First-principles data

formula  space group  method  remark  result
Na2CaPbO4  P2/c  r2SCAN  the crystal is unstable  decomposition energy per O2 released 3.27 eV per molecule
O6Ra2TaTl  Fm-3m  r2SCAN  -  decomposition energy per O2 released 3.21 eV per molecule; mass loss as O2 in the first decomposition step 1.7 %
IK4O6Rb  Cm  r2SCAN  the crystal is unstable  decomposition energy per O2 released 2.82 eV per molecule
α-platinum dioxide  P-3m1  vdW-DF3-opt2  the crystal is unstable  decomposition energy per O2 released 1.35 eV per molecule
K2CrO4 (potassium chromate)  P-3m1  r2SCAN  the crystal is unstable  decomposition energy per O2 released 4.58 eV per molecule
Fr3MnO4  P2_1/m  r2SCAN+U  -  decomposition energy per O2 released 5.86 eV per molecule; mass loss as O2 in the first decomposition step 2.0 %
AuPO4 (gold(III) phosphate)  C2/c  r2SCAN  -  decomposition energy per O2 released 1.60 eV per molecule; mass loss as O2 in the first decomposition step 8.2 %
Ca2PbO4 (calcium plumbate)  Pbam  r2SCAN  -  decomposition energy per O2 released 2.35 eV per molecule; mass loss as O2 in the first decomposition step 4.6 %
NaRa2OsO6  Fm-3m  r2SCAN  -  decomposition energy per O2 released 5.40 eV per molecule; mass loss as O2 in the first decomposition step 7.4 %
Cs2MnO4Rb  P2_1/m  a search for the first decomposition (r2SCAN+U), in part estimated by learned potentials  -  decomposition energy per O2 released 5.58 eV per molecule; mass loss as O2 in the first decomposition step 3.4 %
RbKO2  Pmmn  r2SCAN  the crystal is unstable  decomposition energy per O2 released 2.37 eV per molecule
Ba2NaO6Pu  P2_1/c  r2SCAN  -  decomposition energy per O2 released 4.57 eV per molecule; mass loss as O2 in the first decomposition step 3.3 %